First-principles data

1. Ir (Fm-3m), jump of one solute Ti atom into a neighboring Ir vacancy, 2.72 Å jump with fractional vector 0, 0.5, 0.5: r2SCAN + a wind-force scattering model (remark: this method missed its lab check; its sign is often wrong in transition metals) electron-wind coefficient K, the wind's effective charge times the resistivity (negative if pushed along the electron flow) (current along the jump) 92 μΩ cm